HfZrO$_{2}$(TeO$_{3}$)$_{2}$ (space group #4)
functional: HSE
computed direct gap E$_{g}$^dir: 5.05 eV

(0001) Rh$_{2}$IrPd surface (space group #166)
functional: PET-MAD, on a structure that it relaxed and DFT didn't
adsorption energy of atomic oxygen with the structure optimized and evaluated by a machine-learning potential: 1.46 eV
adsorption energy E$_{ads}$ of OH (structure optimized and energy computed with a machine-learning interatomic potential): 0.53 eV
oxygen adsorption energy minus OH adsorption energy, relaxed and evaluated with a machine-learning interatomic potential: 0.94 eV

(111) WSe$_{3}$Cl surface (space group #2)
functional: r2SCAN+rVV10
work function: 5.2 eV

(10$\bar{1}$) Ba$_{2}$AuAl surface (space group #11)
functional: r²SCAN
specific surface energy: 0.5 J/m^2

B incorporated in Si(001) at ε = +3% under As exposure with Δμ(As) = −0.1 eV
functional: VASP (PBE)
surface energy per unit area: 0.519 J/m^2
surface-clearing potential: -0.829 eV
mean surface stress ⟨f⟩: 1.67 N/m
distance in Δμ to the closest phase boundary: 0.66 eV
segregation energy ΔE$_{seg}$: 0.188 eV

IrGa$_{3}$ (space group #194)
functional: r²SCAN
calculated density: 10.51 g/cc
energy above the convex hull of competing phases: 119 meV atom⁻¹
atomization energy per atom: 4.20 eV/atom
DOS(E$_{F}$): 0.32 per eV per atom

a hole in corundum Al2O3 at strains of −2% and 0%
functional: VASP (tuned hybrid, single points)
E$_{ST}$: 0.654 eV
barrier for a single hop: 0.295 eV
optical depth of the localised level: 2.60 eV

Ca$_{3}$AlN$_{3}$ (space group #62)
functional: r²SCAN
calculated density: 3.16 g/cc
energy above the convex hull of competing phases: 45 meV atom⁻¹
atomization energy per atom: 4.62 eV/atom
lab value: Ca3AlN3 (monoclinic, P21/c): density = 2.993 g/cm³ (single crystal, calculated from X-ray cell)

(001) Tb$_{2}$W$_{2}$Si$_{2}$C surface (space group #12)
functional: RPBE
E$_{ads}$(H) from RPBE: -0.67 eV
E$_{ads}$(N) from RPBE: -0.78 eV
RPBE adsorption energy of H relative to that of N: 0.10 eV

GaAs containing 10^19.89 Zn atoms/cm³, grown at 700 °C and anion richness 1 (0 = anion-poor, 1 = anion-rich)
functional: our DFT code (r2SCAN)
log₁₀(p/cm⁻³): 19.89
decimal logarithm of the compensation charge density in cm⁻³: 17.48
base-10 logarithm of the equilibrium solubility in cm⁻³: 20.07
solute supersaturation Δμ: -0.0797 eV

Mg$_{3}$Te$_{2}$I$_{2}$ (space group #115)
functional: r2SCAN+rVV10
magnetization M: 0.0 μ_B/atom

Rb$_{2}$GeSe$_{3}$ (space group #12)
functional: HSE
computed direct gap E$_{g}$^dir: 2.56 eV